Calculated properties

Task: estimate the r2SCAN+rVV10 result for the reaction Si-H* + SiMe3(NMe2) → Si-SiMe3* + HNMe2 (SiMe3(NMe2) = (dimethylamino)trimethylsilane) on (110)-oriented silicon terminated with one hydrogen per topmost surface atom (1.25 nm² surface unit cell) (remark: not checked against measurements).
Answer: reaction energy with the products still adsorbed, referenced to the separated reactants 0.04 eV, net reaction energy with reactants and products at infinite separation 0.37 eV and energy required to desorb the gaseous product 0.33 eV

Q: What does RPBE//rev-vdW-DF2 give for the dissociation step *CCCCC → *CCCC + *C on the (100) facet of CoSi terminated by both Co and Si (remark: not checked against measurements; the surface itself rearranges)?
A: The surface reaction energy ΔE, each adsorbate in its own cell is 0.80 eV.

Q: What does optB88-vdW//rev-vdW-DF2 give for RuH₂(PF₃)₄* + H* → RuH(PF₃)₄* + H₂* on Ru(0001) (remark: this method puts whole depositions too far uphill; an adsorbed state has a lower form, perhaps behind a barrier; a bond is so stretched that an adsorbate may be little more than its pieces)?
A: The surface reaction energy ΔE, each adsorbate in its own cell is -1.04 eV.

Q: What does ωB97M-V//r2SCAN+rVV10 give for the ligand transfer O* + NbF5 → O-NbF4* + F*, which hands F to a top Al atom (originally bonded to 3 O) on a-Al₂O₃ surface, no adsorbates (surface unit cell of 1.11 nm²) (remark: not checked against measurements; one patch of a glass that a learned potential made)?
A: The reaction energy from the separated reactants to the product is -2.65 eV and the energy of reaction at the most stable site found, referenced to the separated reactants is -3.24 eV.

Task: estimate the r2SCAN+rVV10//rev-vdW-DF2 result for the reaction N(CH3)2* → CH3NCH2* + H* on Mo/N-terminated β-Mo2N(001) (remark: not checked against measurements).
Answer: surface reaction energy ΔE, each adsorbate in its own cell -0.59 eV

Q: What does optB88-vdW//rev-vdW-DF2 give for the CH₃N(CH)CH* fragmentation step giving CH₃NCH* + CH* on an IrAl(110) slab with an Al/Ir mixed termination (remark: not checked against measurements)?
A: The surface reaction energy ΔE, each adsorbate in its own cell is 0.45 eV.

Q: What does r2SCAN+rVV10//rev-vdW-DF2 give for the transfer of one hydrogen atom from N₂H₄* to the surface, leaving NH₂NH*, on Mo(110) initially covered with 2.3 Cp rings/nm² (1.75 nm² surface supercell) (remark: not checked against measurements)?
A: The surface reaction energy ΔE, each adsorbate in its own cell is -1.58 eV.

Q: What does r2SCAN+rVV10//rev-vdW-DF2 give for WBr₂* + H* → WBr* + HBr* on W(110) (remark: this method puts whole depositions too far uphill)?
A: The surface reaction energy ΔE, each adsorbate in its own cell is 2.68 eV.

Task: estimate the r2SCAN on r2SCAN+rVV10 geometries result for the reaction Si-CH3 + HBr → Si-Br + CH4 of one molecule with one Si-CH3 bond in hydrogenated amorphous silicon carbonitride (SiCN:H) with 39% H (modelled as Si36N22C28H54) (at one 1.86 Å bond picked as typical, with the attacked Si bonded to 2 N and 2 C, and the leaving C to 3 H and 1 Si at angles of 110°, 110° and 113° to the bond) (remark: the same calculation in r2SCAN+rVV10 missed its lab check on reaction energies; the glass is a bond-switching model).
Answer: ΔE_rxn (vs. free molecule + empty glass, by-product removed to the gas phase, negative = favourable) -1.22 eV

Task: estimate the r2SCAN+rVV10 result for the reaction N (adatom) + Si (top layer) → N (top layer) + Si (adatom) (an adatom's exchange into the top layer) on clean Si(001)-(2×1) under +1.5% biaxial strain (surface cell area 2.44 nm²) (remark: not checked against measurements).
Answer: reaction energy (ΔE_rxn) 0.61 eV

Q: What does rev-vdW-DF2 give for the decomposition of surface-bound SiCl₂SiCl₃ to surface-bound SiCl₃ and SiCl₂ on silicon-terminated NiSi₂(111) (remark: not checked against measurements)?
A: The surface reaction energy ΔE, each adsorbate in its own cell is -0.27 eV.

Q: What does rev-vdW-DF2//r2SCAN+rVV10 give for the reaction C6H13S* + H2O → HexSH + OH* at a full inhibitor layer of hexanethiol (bound by HexSH → C6H13S* + ½ H2; 6.1 per nm²) on clean Cu(111) surface (1.48 nm² surface unit cell) (remark: r2SCAN+rVV10 missed its lab check on layers' densities and losses)?
A: The reaction energy with the products still adsorbed, referenced to the separated reactants is 1.22 eV, the net reaction energy with reactants and products at infinite separation is 1.76 eV and the energy required to desorb the gaseous product is 0.54 eV.